Within r²SCAN+D3(BJ), HfTi2S6 (P-31m) (-1.5% biaxial strain in the (0001) plane) is found to have a strain perpendicular to the (0001) plane of 0.622 %.
CsTiO₆Cl (P312) (-1.2% biaxial strain in the (0001) plane) was studied in r²SCAN, where its strain perpendicular to the (0001) plane equals 0.587 %.